1. LiAg2Cl3 [Cmmm, No. 65]: DFT-r2SCAN hole mass (harmonic mean over directions) 0.708 m_e, median energy of the optical transitions 8.753 eV, energy relative to the I4/mmm order 1.332 meV/atom
2. ordered Cd0.25Zn0.75Se0.75Te0.25 [R3m, No. 160]: DFT-r2SCAN hole mass (harmonic mean over directions) 0.277 m_e
3. zircon-type LuVO4 [I41/amd], +1% uniaxial strain along [110], other dimensions held: HLE16 (remark: doubtful) hole mass (harmonic mean over directions) 5.476 m_e
4. Pb2ZnGe2O7 [P-421m, No. 113], same cell size and shape as Ca2ZnGe2O7: DFT-r2SCAN hole mass (harmonic mean over directions) 2.807 m_e